CH₂CHCO* + O* -> CHCHCO* + OH* on Ni (111)
functional: r2SCAN+rVV10//rev-vdW-DF2
remark: the same calculation in rev-vdW-DF2 missed its lab check
activation energy relative to the separately adsorbed reactants: 1.20 eV

reaction Rh(MeCp)(chd)* + O* → Rh(MeCp)* + cyclo[CH(O)CHCH2CH2CHCH]* on Rh(211) precovered with 7.9 O per nm², 1.78 nm² cell, chd: 1,3-cyclohexadiene
functional: optB88-vdW//rev-vdW-DF2
remark: the same calculation in rev-vdW-DF2 missed its lab check on clean surfaces' barriers; the layer rearranges into a higher form than its reference, and a lower one may exist; an adsorbate's ring lies on the surface, and has nearly left its metal; the barrier may be too low, as DFT didn't follow the whole path; an earlier saddle may be higher
activation energy relative to the separately adsorbed reactants: 1.07 eV

reaction Ir(hfac)(CO)2* + H* → Ir(CO)2* + Hhfac* on Ir(211) precovered with 5.5 H per nm², 1.82 nm² cell, Hhfac: hexafluoroacetylacetone (enol), hfac: hexafluoroacetylacetonate
functional: rev-vdW-DF2
remark: this method missed its lab check on clean surfaces' barriers
activation energy relative to the separately adsorbed reactants: 0.74 eV

reaction TiCpCl3* + H* → TiCl3* + CpH* on Si/Ti-terminated C54-TiSi2(131) (axes a < b < c)
functional: r2SCAN+rVV10//rev-vdW-DF2
remark: the same calculation in rev-vdW-DF2 missed its lab check; the saddle is only one stage's, and another may be higher; DFT didn't follow the whole path
activation energy relative to the separately adsorbed reactants: 1.67 eV

Al(CH₃CH(CH₂)CH₃)2(ads) + ZrI₄(ads) → Al(CH₃CH(CH₂)CH₃)2I(ads) + ZrI₃(ads) on Al-terminated D0₂₃-ZrAl₃(110)
functional: r2SCAN+rVV10//rev-vdW-DF2
remark: the same calculation in rev-vdW-DF2 missed its lab check; close to its periodic image, so may depend on the cell's size
activation energy relative to the separately adsorbed reactants: 0.71 eV

the reaction NH* + O* → OH* + N* on Hf/N-terminated HfN(100)
functional: rev-vdW-DF2
remark: this method missed its lab check
activation energy relative to the separately adsorbed reactants: 0.92 eV

the reaction cyclo[C(O)CCH2CH2CHCCH2CH2]* + O* → cyclo[C(O)CCHCH2CHCCH2CH2]* + OH* on Pt(111)
functional: optB88-vdW//rev-vdW-DF2
remark: the same calculation in rev-vdW-DF2 missed its lab check
activation energy relative to the separately adsorbed reactants: 1.08 eV

reaction Cu(dmap)2* + H* → Cu(dmap)* + Hdmap* on Al/Cu-terminated η2-CuAl(001) (axes b < c < a), Hdmap: 1-dimethylamino-2-propanol, dmap: 1-dimethylamino-2-propoxide
functional: rev-vdW-DF2
remark: this method missed its lab check
activation energy relative to the separately adsorbed reactants: 1.91 eV

the reaction H2O* + Br* → HBr* + OH* on Mo(321) precovered with 6.3 Br per nm², 1.11 nm² cell
functional: rev-vdW-DF2
remark: this method missed its lab check on clean surfaces' barriers; the saddle has no imaginary mode on a rigid slab; the saddle is mainly another motion than the bond's breaking
activation energy relative to the separately adsorbed reactants: 0.87 eV
reverse activation energy relative to the separately adsorbed products: 0.19 eV

reaction Ni(tmeda)Cl2* + Al(N(CH3)2)2* → Ni(tmeda)Cl* + Al(N(CH3)2)2Cl* on Al-terminated Ni2Al3(10-11), tmeda: tetramethylethylenediamine
functional: rev-vdW-DF2
remark: this method missed its lab check
activation energy relative to the separately adsorbed reactants: 0.50 eV

reaction Ru(MeCp)2* + O* → Ru(cyclo[C(CH2)CHCHCHCH])(MeCp)* + OH* on Ru(0001) precovered with 7.5 O per nm², 1.59 nm² surface supercell
functional: RPBE//rev-vdW-DF2
activation energy relative to the separately adsorbed reactants: 1.25 eV

the reaction RuCl2(CO)3* + AlCl2* → RuCl(CO)3* + AlCl3* on Al/Ru-terminated RuAl(110)
functional: optB88-vdW//rev-vdW-DF2
remark: the same calculation in rev-vdW-DF2 missed its lab check; the saddle has no imaginary mode on a rigid slab
activation energy relative to the separately adsorbed reactants: 0.24 eV

Al(CH₃)₃F_ads + WF₅_ads → Al(CH₃)₂F_ads + W(CH₃)F₅_ads over W(110)
functional: RPBE//rev-vdW-DF2
remark: a pose with a barely broken bond is lower; a lower path, on which other bonds change too, may exist; the path's real top is probably higher; a lower minimum lies just before the saddle; only an estimate, as no saddle converged; further bonds break past the saddle
activation energy relative to the separately adsorbed reactants: 1.12 eV

the reaction SiH4* + Cl* → SiH3* + HCl* on Si-terminated Mo5Si3(110)
functional: rev-vdW-DF2
remark: this method missed its lab check; only an estimate, as no saddle converged
activation energy relative to the separately adsorbed reactants: 2.00 eV

reaction Cu(P(CH3)3)(Cp)* + H* → Cu(P(CH3)3)* + CpH* on Al-terminated θ-CuAl2(001) precovered with 16.4 H per nm², 1.83 nm² surface supercell
functional: rev-vdW-DF2
remark: this method missed its lab check on clean surfaces' barriers; the surface itself rearranges; the layer rearranges into a higher form than its reference, and a lower one may exist; the barrier may be too high, as the path starts above the reactants' lowest state; may include a further rebuilding of the surface; DFT didn't follow the whole path
activation energy relative to the separately adsorbed reactants: 0.84 eV

surface step ZrI₄* + SiCl₃* → ZrI₃* + SiCl₃I* at the Si-terminated (021) surface of ZrSi₂ (axes c < a < b)
functional: r2SCAN+rVV10//rev-vdW-DF2
remark: the same calculation in rev-vdW-DF2 missed its lab check; only an estimate, as no saddle converged; the top lies below the separated reactants or products
activation energy relative to the separately adsorbed reactants: 0.92 eV